Computed values

With PET-OMAD-S (machine-learned potential), we obtain for a lead-on-gallium substitution (Pb(Ga)) in LaGaAl in P63/mmc (on 1 of 8 sublattice sites) an energy of substitution of 0.33 eV.

Calculations on a cadmium-on-niobium substitution (Cd(Nb)) in monoclinic indium niobate (on 1 of 4 sublattice sites) with mBEEF yield a calculated maximum bandgap in the neighbourhood of the Fermi energy of 2.756 eV and a calculated ε(lowest unoccupied) − ε(highest occupied) of 0.258 eV.